First-principles data

At the PET-MAD-S 1.6 (machine-learned potential) level, tetragonal AgNa$_{2}$Cl$_{3}$ in I4/mmm, #139 shows a lowest zone-center optical phonon frequency (negative if imaginary) of 47.99 cm⁻¹.
According to GGA-PBEsol, barium replacing strontium (BaSr) in hexagonal CuPdSr$_{2}$As$_{2}$ in P$\bar{6}$m2, #187 (site fraction 1/8) (remark: doubtful) has a mean density of states in a window of roughly ±0.4 eV centred on E$_{F}$ of 0.276 states/eV per atom.
According to rev-vdW-DF2, magnesium replacing silver (MgAg) in tetragonal AgPd$_{5}$Si in P4/mmm, #123 (site fraction 1/4) has a mean density of states in a window of roughly ±0.4 eV centred on E$_{F}$ of 0.551 states/eV per atom.
According to HSE, the (100) surface of orthorhombic Fe$_{5}$B$_{2}$ in Cmmm, #65 (film thickness 5.8 Å) has a mean density of states in a window of roughly ±0.2 eV centred on E$_{F}$ of 0.267 states/eV per atom, a spin polarization near the Fermi level of -2.07 % and a largest single-site spin moment (m$_{max}$) of 3.329 Bohr magnetons.
According to PBEsol+D3, the (010) surface of Be2CdSe3 in Fdd2 (5.8 Å film) (remark: doubtful: it includes the strain energy of another functional's geometry) has an E$_{surf}$ of 0.80 J/m².
At the r²SCAN level, monoclinic Pb$_{5}$SSe$_{2}$Te$_{2}$ in C2/m, #12 shows a heat of formation of -0.60 eV atom⁻¹.
According to r²SCAN, a neutral vacancy on the platinum sublattice (VPt) (4-fold site) in hexagonal Pt$_{6}$LaGe$_{3}$Si in P$\bar{6}$m2, #187 (33-atom supercell, referenced to the pure elements) has an energy of formation of 0.99 eV.
According to HSE, the (10$\bar{1}$0) surface of rhombohedral AgPt$_{3}$Ca$_{4}$ in R$\bar{3}$m, #166 (film thickness 5.7 Å) (remark: doubtful: the cells may differ in a second way, such as a distortion that only some of them made, so their differences needn't come from the stated change) has a work function Φ of 2.84 eV.